- otherwise H-covered Si(001)-2×1, band of the bend of GeH bonded to three Si (2 modes per cell) at the reacting site before the step I* + H* → HI(g) (at facing atoms of two dimer rows (Si-I and Ge-H)), 2.4 nm² cell: rev-vdW-DF2 intensity-weighted mean harmonic frequency 539 1/cm